Simulation summary

Calculations on c-boron nitride with HSE06 yield a magnetic moment of 0.00 Bohr magnetons per atom.
Calculations on GaSi₄As [P2₁2₁2₁] with r2SCANh yield a magnetic moment of 0.00 Bohr magnetons per atom.
With r2SCAN, we obtain for In₃Hg₂ [R-3m] a magnetic moment of 0.00 Bohr magnetons per atom.
Calculations on HfCuKTeSe₂ [Cmcm] with r2SCAN+rVV10 yield a magnetic moment of 0.00 Bohr magnetons per atom.
Calculations on RhW [P4/mmm] with r2SCAN yield a magnetic moment of 0.00 Bohr magnetons per atom.
With r2SCAN+rVV10, we obtain for Zn₂HgTe₃ [Cc] a magnetic moment of 0.00 Bohr magnetons per atom.
With r2SCAN, we obtain for FeNi₂O₃ [Immm] a magnetic moment of 0.00 Bohr magnetons per atom.
Calculations on Pb₄BaO₅ [P4/n] with HSEsol yield a magnetic moment of 0.00 Bohr magnetons per atom.
Calculations on Mo₄Nb₃ [R-3m] with r2SCAN yield a magnetic moment of 0.00 Bohr magnetons per atom.
With r2SCAN, we obtain for CrNdGeO₅ [Pbam] (remark: 4f moments left out) a magnetic moment of 0.00 Bohr magnetons per atom.
Calculations on CaDy3Mn4B16 [Pm] with r2SCAN (remark: 4f moments left out) yield a magnetic moment of 0.01 Bohr magnetons per atom.
Calculations on Be₃PoTe₂ [Imm2] with r2SCAN+rVV10 yield a magnetic moment of 0.00 Bohr magnetons per atom.